First-principles data

compound  symmetry  experimental value  theory  computed band gap [eV]
antimony selenide bromide  P2_1/m  SbSeBr (Pnma): band gap 1.92 eV (single crystal, photoconductivity spectrum)  r2SCAN+D4  1.18
LaGdCl6  R3  -  r²SCAN  4.28
SnSi23O48  C2/m  -  r2SCAN0  8.87
MgBeAl2Si2N6  P21  -  HSE  6.22
Na3ScCl6  P21/c  -  HSE  5.62
Y2ScO4  Cmc2_1  -  r²SCAN  0.00
ordered InTe0.5S0.5  R3m  -  HSE  0.89
CaBi2O5  Pbca  -  HSE06 with spin-orbit coupling  1.70